Simulation summary

We ran r2SCAN-D4/SMD//B3LYP-D4 on the aqueous oxidation of the Ge-Ge bond of GeH-Ge at a corner of a ten-atom cage cut from germanium and capped with H, as on a (111) face (a cluster model of germanium) by H2O2 (3 further explicit waters, etchant at 1 mol/L, one-step oxidation) (remark: this method missed its lab check; B3LYP-D4 and ωB97M-V disagree, so the saddle may be misplaced; ωB97M-V's barriers for Ge and SiGe are far above those from measured etch rates) and found that its Gibbs energy barrier at 25 °C (largest rise from the reactants or any minimum reached first) is 107.7 kJ/mol and its log10 of the Eyring rate per bond in s⁻¹ (25 °C, 1 mol/L of etchant) is -6.1.
We ran ωB97M-V/C-PCM//B3LYP-D4 on Si–Ge bond cleavage in Si(SiH$_3$)$_2$(OH)-GeH$_3$ (a cluster model of SiGe) by HF$_2$⁻ in aqueous solution (3 extra explicit H2O, [etchant] = 1 M, associative pathway) (remark: this method missed its lab check; ωB97M-V's barriers for Ge and SiGe are far above those from measured etch rates) and found that its Gibbs energy barrier at 25 °C (largest rise from the reactants or any minimum reached first) is 47.3 kJ/mol and its log10 of the Eyring rate per bond in s⁻¹ (25 °C, 1 mol/L of etchant) is 4.5.
We ran LC-ωPBE-D3(BJ)/SMD//B3LYP-D4 on Ge–O bond cleavage in Ge(OGeH$_3$)$_2$(OH)-OGeH$_3$ (a cluster model of GeO$_2$) by HF$_2$⁻ in aqueous solution (3 extra explicit H2O, [etchant] = 1 M, associative pathway) (remark: this method missed its lab check) and found that its Gibbs energy barrier at 25 °C (largest rise from the reactants or any minimum reached first) is 44.6 kJ/mol and its log10 of the Eyring rate per bond in s⁻¹ (25 °C, 1 mol/L of etchant) is 5.0.
When neutral aqueous hydrolysis of Si(OH)$_2$F–OSiH$_3$ (a cluster mimicking SiO$_2$) at the Si–O bond (associative mechanism, in pure water, 6 extra water molecules treated explicitly) is calculated with ωB97M-V/C-PCM//B3LYP-D4 (remark: this method missed its lab check), the Gibbs energy barrier at 25 °C (largest rise from the reactants or any minimum reached first) is 54.8 kJ/mol and the log10 of the Eyring rate per bond in s⁻¹ (25 °C, in pure water) is 3.2.
When H$_3$PO$_4$-mediated Si–N bond breaking with H$_3$O⁺ participation in the Si(NH$_2$)(OH)$_2$-NHSiH$_3$ cluster model of SiN_x in aqueous media (with 3 extra water molecules treated explicitly, 1 mol L⁻¹ preassembled etchant, via an associative pathway) is calculated with r2SCAN-D4/SMD//B3LYP-D4 (remark: this method missed its lab check; probably overstates the barrier, as another protonated group would leave first; ωB97M-V's Si-N barriers are far below those from measured etch rates), the Gibbs energy barrier at 25 °C (largest rise from the reactants or any minimum reached first) is 22.4 kJ/mol and the log10 of the Eyring rate per bond in s⁻¹ (25 °C, 1 mol/L of preassociated etchant) is 8.9.
When the Si-N bond-breaking reaction in wet etching of silicon nitride (modeled as a SiH(OH)$_2$-NHSiH$_3$ cluster) by aqueous HF$_2$⁻ with NH$_4$⁺ (with 3 extra water molecules treated explicitly, 1 mol L⁻¹ preassembled etchant, via an associative pathway) is calculated with ωB97M-V/SMD//B3LYP-D4 (remark: this method missed its lab check; ωB97M-V's Si-N barriers are far below those from measured etch rates), the Gibbs energy barrier at 25 °C (largest rise from the reactants or any minimum reached first) is 48.5 kJ/mol and the log10 of the Eyring rate per bond in s⁻¹ (25 °C, 1 mol/L of preassociated etchant) is 4.3.
We ran ωB97M-V/C-PCM//B3LYP-D4 on neutral aqueous hydrolysis of VO(OH)$_2$–OVO(OH)$_2$ (a cluster mimicking V$_2$O$_5$) at the V–O bond (extra explicit H2O: 3, medium: pure water, reaction: hydrolysis) (remark: this method missed its lab check; the metal has fewer neighbors than in many solids, so may react far more easily than its film; the metal may hold too few waters; ωB97M-V's barriers on metals are below measured ones; forms with a further bridge, which can be much lower, were left out) and found that its Gibbs energy barrier at 25 °C (largest rise from the reactants or any minimum reached first) is 50.4 kJ/mol and its log10 of the Eyring rate per bond in s⁻¹ (25 °C, in pure water) is 4.0.
When the Al(OH)$_2$(H$_2$O)-OSi(OH)$_3$ + H$_2$PO$_4$⁻ reaction in water (Al–O bond breaking, Al silicate cluster model) (microsolvated by 3 additional H2O, etchant at 1 M, associative route (new group binds the metal first), not the lowest identified) is calculated with ωB97M-V/SMD//B3LYP-D4 (remark: this method missed its lab check; the metal has fewer neighbors than in many solids, so may react far more easily than its film; the metal may hold too few waters; ωB97M-V's barriers on metals are below measured ones; forms with a further bridge, which can be much lower, were left out), the Gibbs energy barrier at 25 °C (largest rise from the reactants or any minimum reached first) is 43.1 kJ/mol.